Simulation summary

* Cs2HgPbSe4 (space group I-4): HSE calculated bandgap 1.2 eV
* NaO3 (space group P21), -0.5% uniaxial strain along [001]: HSE (remark: doubtful: it relaxed to a cell whose proportions differ from the given one's by over 8%) calculated bandgap 0.0 eV